First-principles data

Hf5N4 (space group I4/m), biaxially strained by -1.2% in the (110) plane / DFT-r2SCAN / energy relative to the unstrained cell: 5.957 meV/atom / mean in-plane stress, positive in tension: -6.041 GPa
VMnAl2 (space group P4/mmm), +3% biaxial strain in the (001) plane, other dimensions held / DFT (LDA) / energy relative to the unstrained cell: 25.44 meV/atom / mean in-plane stress, positive in tension: 9.868 GPa